the reaction Ti(CH3)Cl3* → TiCl3* + CH3* on Al-terminated γ-TiAl(110) precovered with 3.7 CH3CH(CH2)CH3 per nm² (1.37 nm² surface supercell) was studied in RPBE//rev-vdW-DF2 (remark: the layer rearranges into a higher form than its reference, and a lower one may exist; the saddle has no imaginary mode on a rigid slab; may include a further rebuilding of the surface; the reactant is unbound in this method, so this means little), where its ETS − EIS, with the adsorbed reactant as initial state equals 0.61 eV.

Within rev-vdW-DF2, the reaction Co(acac)3* → Co(CH3C(O)CHC(CH2)O)(acac)2* + H* on Si-terminated CoSi2(111) precovered with 16.1 Si per nm² (1.49 nm² cell, acac: acetylacetonate) (remark: this method missed its lab check on clean surfaces' barriers) is found to have an ETS − EIS, with the adsorbed reactant as initial state of 2.00 eV and a saddle-point energy with respect to the gaseous reactant of 0.33 eV.